First-principles data

At the RPBE//rev-vdW-DF2 level, H2O adsorbed on W(110) (remark: the same calculation in rev-vdW-DF2 missed its lab check) shows an adsorption energy E_ads (negative = bound) of -0.33 eV.

According to transition-state theory on ωB97M-V//r²SCAN+rVV10, the reaction O-H* + Ru(tmm)(CO)3 → O-Ru(CO)3(tmm·H)* (Ru(tmm)(CO)3 = tricarbonyl(trimethylenemethane)ruthenium) at a full inhibitor layer of ethanol (bound by EtOH + OH* → C2H5O* + H2O; 4.1 per nm²), less one molecule per cell, on a-TiO2 (4.1 OH/nm²) (at a gas pressure of 10 Pa, in a 1.46 nm² simulation cell) (remark: not checked against measurements; one patch of a glass that a learned potential made; the product can fall back, so it assumes a further step that takes 1 s; with estimated vibrations) has a base-10 logarithm of the per-site net rate in s⁻¹ at 150 °C, assuming no competing reactions of -13.1, a base-10 logarithm of the per-site net rate in s⁻¹ at 250 °C, assuming no competing reactions of -10.8 and a base-10 logarithm of the per-site net rate in s⁻¹ at 350 °C, assuming no competing reactions of -10.4.

At the transition-state theory on rev-vdW-DF2//r²SCAN+rVV10 level, the reaction C2H5O* → C2H4O + H* at a full inhibitor layer of ethanol (bound by EtOH + OH* → C2H5O* + H2O; 3.4 per nm²) on amorphous WO3 with 4.1 OH per nm² (a model of tungsten's native oxide) (1.46 nm² cell) (remark: r2SCAN+rVV10 missed its lab check on layers' densities and losses; may be too low, as electrons probably enter the slab's coarsely sampled conduction band; one patch of a glass that a learned potential made; the loss may only thin the layer; with estimated vibrations) shows a base-10 logarithm of the per-site net rate in s⁻¹ at 150 °C, assuming no competing reactions of -15.4, a base-10 logarithm of the per-site net rate in s⁻¹ at 250 °C, assuming no competing reactions of -9.2, a base-10 logarithm of the per-site net rate in s⁻¹ at 350 °C, assuming no competing reactions of -5.1 and a base-10 logarithm of the per-site net rate in s⁻¹ at 450 °C, assuming no competing reactions of -2.2.

At the r²SCAN+rVV10//rev-vdW-DF2 level, the fragmentation CHCHCHCHC(a) → CHCHCHC(a) + CH(a) on (210)-oriented TiSi with silicon termination (axis convention b < c < a) (remark: not checked against measurements) shows a ΔE_rxn (species adsorbed separately) of -0.05 eV.

At the r²SCAN+rVV10 level, the reaction [C6H5O]* + MoCl5 → Cl* + [C6H5O]MoCl4 at a full inhibitor layer of phenol (bound by phenol + OH* → C6H5O* + H2O; 3.6 per nm²), less one molecule per cell, on amorphous Al2O3 with 7.2 OH per nm² (1.11 nm² cell) (remark: not checked against measurements; one patch of a glass that a learned potential made; the separated products may be too high; the slab has a lower form) shows a reaction energy including product desorption, relative to the separated reactants of 0.17 eV.

At the PBEsol on rescaled r²SCAN geometries level, a free-standing 1.23 nm thick (111) film of CoSi2 (Fm-3m) (12 atomic layers thick, terminated on each side by Si 0.77 Å above the next Co plane before relaxation, ordered top-side N adsorption at 8.2×10¹⁴ atoms/cm², [10-1] transport at 300 K) (remark: not checked against measurements) shows a conductance per unit width in the ballistic limit of 10.9 G₀/nm, a ballistic electrical conductance divided by cross-section area of 0.691 ×10¹⁵ S/m², a ballistic G/A as a fraction of the bulk value of 0.860, a fraction of bulk conductivity at the same constant scattering time of 0.554 and a ballistic conductance relative to the clean film along the same crystal direction of 0.809.

At the ωB97M-V//ωB97X-D3(BJ) level, the gas-phase ion-pair dissociation e⁻ + HfF2(OH)2 → HfF(OH)2⁺ + F⁻ + e⁻ (remark: not checked against measurements) shows a thermochemical threshold at 0 K of 10.48 eV.

At the ωB97M-V//ωB97X-D3(BJ) level, the gas-phase ion-pair formation e⁻ + SiF3(NCO) → SiF2(NCO)⁺ + F⁻ + e⁻ (remark: not checked against measurements) shows a thermochemical threshold at 0 K of 11.83 eV.